First-principles data

- the reaction Rh(cyclo[C(CHCH3)CHCHCHCH])* → Rh* + cyclo[C(CHCH3)CHCHCHCH]* on Rh(100): rev-vdW-DF2 (remark: DFT didn't follow the whole path) transition-state Rh–C bond length for the bond being broken 2.29 Å, rigid-slab imaginary frequency at the first-order saddle point, given as a positive number 144 cm-1, net Bader charge of the adsorbate at the transition state -0.27 e, ΔZPE‡ (forward) -0.06 eV